Calculated properties

a Ge dangling bond (backed by two O and one Ge) with Sb in place of the Ge near the interface of GeO2 on Ge(001) (model 2) (1.2 Å into the amorphous GeO2 from interface 1) was studied in HISS (remark: one site in one model; shallow levels aren't counted), where its q for all E<sub>F</sub> within the Ge band gap equals 0.00 e.